First-principles data

When the band of the bend of OH bonded to Si (the 3rd highest in wavenumber of 3 such; 2 modes per cell) at the reacting site after the step Hf-O-H* + ZrCl4 → Hf-O-ZrCl3* + HCl (earlier: HfCl4 binds at O-H and loses Cl as HCl, then H2O replaces the grafted group's Cl with OH, releasing HCl (three times)) on OH-terminated α-cristobalite SiO<sub>2</sub>(101) with 4.9 single Si-OH groups per nm² (A<sub>cell</sub> = 1.6 nm²) is calculated with PBEsol (remark: not checked against measurements; the product may have lower forms; less sure, as it couples to atoms that were held), the integrated IR absorption intensity per cell, polarised along the surface normal is 67 km/mol.
When the band of the scissor of NH2 bonded to Si (2 modes per cell) at the reacting site after the step N-H* + HfCl4 → N-HfCl3* + HCl on Si(100)-(2×1), with one NH2 and one H on each dimer, and every NH2 on the same side of the row (1.2 nm² cell) is calculated with r2SCAN+rVV10 (remark: not checked against measurements; this method's intensities are noisy on Si and Ge, and weak ones by twofold or more; the product may have lower forms), the integrated IR absorption intensity per cell, polarised along the surface normal is 23 km/mol.